Calculated properties

1. clean Ge(001)-2×1, strained by −3.0% in its plane, reaction AsH3(g) → AsH2* + H* (dissociative adsorption) at the two atoms of one dimer (bare Ge and bare Ge), 2.41 nm² cell: r²SCAN+rVV10 transition-state interatomic distance of the As–Ge bond made in the reaction 2.47 angstrom, transition-state interatomic distance of the H–Ge bond made in the reaction 2.00 angstrom, R(As-H) in the transition-state geometry, bond broken 1.71 angstrom, lower limit of the transition-state imaginary frequency 855 cm-1
2. H-covered Si(001)-2×1, reaction AsH3(g) + H* → AsH2* + H2(g) (exchange with a surface group; the two bonds swap partners) at a surface Ge atom next to Ge, 2.36 nm² cell: r²SCAN+rVV10 transition-state interatomic distance of the As–Ge bond made in the reaction 3.04 angstrom, transition-state interatomic distance of the H–H bond made in the reaction 0.89 angstrom, R(As-H) in the transition-state geometry, bond broken 1.90 angstrom, R(Ge-H) in the transition-state geometry, bond broken 1.94 angstrom, lower limit of the transition-state imaginary frequency 711 cm-1